First-principles data

cubic Mg2Sc6O(111) surface (space group Fm-3m, cubic) (5.2 Å film) was studied in MACE-MPA-0 (machine-learned potential), where its surface energy equals 1.17 J m-2.
The (010) surface of Cd2HgO3 (space group Imm2) (21.7 Å film) was studied in SevenNet-0 (machine-learned potential), where its surface energy equals 0.60 J m-2.
The (100) surface of EuGa2Al2 (space group I4/mmm) (8.4 Å film) was studied in r2SCAN, where its surface energy equals 0.98 J m-2.
Within HSE12s, o-LuFeO3(100) surface (8.3 Å film) (remark: doubtful: it includes the strain energy of another functional's geometry) is found to have a surface energy of 1.41 J m-2.
Within PBEsol, tetragonal MgZr2Pt(110) surface (space group P4mm, tetragonal) (4.7 Å film) is found to have a surface energy of 1.51 J m-2.
Within SevenNet-l3i5 (machine-learned potential), tetragonal Ti2Mo2N3(100) surface (space group I4/mmm, tetragonal) (6.3 Å film) is found to have a surface energy of 1.46 J m-2.
tetragonal Sr2Ag2In(100) surface (space group P4/mbm, tetragonal) (8.1 Å film) was studied in HSE06 (remark: doubtful: it includes the strain energy of another functional's geometry), where its surface energy equals 0.58 J m-2.
Within SevenNet-0 (machine-learned potential), rhombohedral CrTi2ZrN4(11-20) surface (space group R3m, rhombohedral) (7.6 Å film) is found to have a surface energy of 1.77 J m-2.
Within r2SCAN+D3(BJ)-ATM, monoclinic SrCuInSe3(010) surface (space group P2_1/m, monoclinic) (8.1 Å film) is found to have a surface energy of 0.57 J m-2.
Within r2SCAN, monoclinic NiFe2Se4(001) surface (space group C2/m, monoclinic) (10.4 Å film) (remark: doubtful: it includes the strain energy of another functional's geometry) is found to have a surface energy of 0.84 J m-2.
Within HSE06, the (010) surface of ScBiS2 (space group C2/c) (9.1 Å film) (remark: doubtful: it includes the strain energy of another functional's geometry) is found to have a surface energy of 0.63 J m-2.
Within PBEsol, the (001) surface of LaAuS2 (space group Pmma) (17.3 Å film) is found to have a surface energy of 0.30 J m-2.
Within HSE06, monoclinic Ni3Cu7(010) surface (space group C2/m, monoclinic) (5.3 Å film) (remark: doubtful: it includes the strain energy of another functional's geometry) is found to have a surface energy of 1.70 J m-2.
Within PET-OMat-S (machine-learned potential), tetragonal RuCoCu2(110) surface (space group P4/mmm, tetragonal) (3.5 Å film) is found to have a surface energy of 1.90 J m-2.
Within r2SCAN, tetragonal TaCo4Al5(110) surface (space group P4/mmm, tetragonal) (4.0 Å film) is found to have a surface energy of 2.39 J m-2.
trigonal RbLiSnF6(11-20) surface (space group P312, trigonal) (10.8 Å film) was studied in r2SCAN+SOC (remark: doubtful: it includes the strain energy of another functional's geometry), where its surface energy equals 0.76 J m-2.
Within PBEsol, rhombohedral CoPtGe4(11-20) surface (space group R-3m, rhombohedral) (6.1 Å film) is found to have a surface energy of 1.13 J m-2.
Within MACE-MPA-0 (machine-learned potential), tetragonal Ba4SbTe2Cl(100) surface (space group I4/mmm, tetragonal) (6.9 Å film) is found to have a surface energy of 0.24 J m-2.
monoclinic Cu2InSi(001) surface (space group P2_1/m, monoclinic) (12.5 Å film) was studied in PBEsol, where its surface energy equals 0.84 J m-2.
orthorhombic FeNi2(001) surface (space group Cmcm, orthorhombic) (7.0 Å film) was studied in HSE06 (remark: doubtful: it includes the strain energy of another functional's geometry), where its surface energy equals 2.16 J m-2.
tetragonal Cs2GeCl4Br2(101) surface (space group I4/mmm, tetragonal) (11.9 Å film) was studied in HSE06, where its surface energy equals 0.06 J m-2.
The (100) surface of RbLiZnO2 (space group I-4m2) (7.0 Å film) was studied in r2SCAN, where its surface energy equals 0.75 J m-2.
Within PBEsol, monoclinic TiGa2F8(010) surface (space group C2/m, monoclinic) (3.4 Å film) is found to have a surface energy of 0.72 J m-2.
Within r2SCAN+rVV10, monoclinic SrS2(010) surface (space group C2/c, monoclinic) (11.2 Å film) is found to have a surface energy of 0.91 J m-2.
Within LDA, tetragonal LaSnSe(100) surface (space group I4/mmm, tetragonal) (8.4 Å film) (remark: doubtful: it includes the strain energy of another functional's geometry) is found to have a surface energy of 0.94 J m-2.
MAX-phase V2GaC(11-20) surface (7.3 Å film) was studied in PBEsol, where its surface energy equals 3.00 J m-2.
tetragonal Y5Pd4In(101) surface (space group P4/mmm, tetragonal) (3.4 Å film) was studied in HSE06 (remark: doubtful: it includes the strain energy of another functional's geometry), where its surface energy equals 1.37 J m-2.
rhombohedral Ta3C2(10-11) surface (space group R-3c, rhombohedral) (6.7 Å film) was studied in MS-B86bl (remark: doubtful: it includes the strain energy of another functional's geometry), where its surface energy equals 3.35 J m-2.
Within r2SCAN, orthorhombic YIrGe(110) surface (space group Pnma, orthorhombic) (5.4 Å film) is found to have a surface energy of 1.76 J m-2.
Within PET-OMat-S+D3(BJ) (machine-learned potential), the (100) surface of Sc2In2GaN5 (space group C2/m) (9.2 Å film) is found to have a surface energy of 2.77 J m-2.
cubic Ca6Mg2N(111) surface (space group Fm-3m, cubic) (17.7 Å film) was studied in HSE06 (remark: doubtful: it includes the strain energy of another functional's geometry), where its surface energy equals 0.56 J m-2.
Within r2SCAN, the (11-20) surface of WMoCrC3 (space group P3m1) (7.1 Å film) is found to have a surface energy of 3.58 J m-2.